Calculated properties

crystal & symmetry & system & theory & C_Q(⁶⁹Ga) [MHz] & Voronoi spin population of the atom [electrons] \\
\hline
wurtzite GaN & P63mc & antimony on the gallium site (Sb_Ga), charge +1, spin 1/2, about C3v symmetry, nucleus: Ga with 4 N at 1.94 to 1.98 Å, 7.34 Å from the atom with the most spin & DD-PBE0 on HSE06 geometries & 8.84 & 0.001 \\